Simulation summary

| Compound | System | Method | Shortest bond length of Si at its most favorable position at the domain wall [Å] | Q_B(Si), lowest-energy site at the wall [e] | min. Si bond length (preferred domain) [Å] | net Bader charge of Si in the lower-energy domain [e] |
|---|---|---|---|---|---|---|
| substitutional Si on the Al site at the 180° domain wall lying in the (10-10) plane of wurtzite AlN | defect of charge +1 at the zigzag IDB*, one per 93 Å² of wall, crystal biaxially strained by +2% in the basal plane | r²SCAN+rVV10 | 1.78 | 3.15 | 1.78 | 3.14 |